Simulation summary

When Au3Ca2Sr(101) in P4/mmm (6.9-Å-thick slab) is calculated with r2SCAN, the γ_surf is 0.78 J m-2.
When GaAl5In2Se4S4 in Cm is calculated with PET-OMAD-S+D3(BJ) (machine-learned potential), the Hill-averaged shear modulus G_H is 19.26 GPa, the Young's modulus (Voigt–Reuss–Hill average) is 49.72 GPa, the highest zone-center phonon frequency of the computed cell is 450.3 1/cm and the VRH Poisson's ratio is 0.291.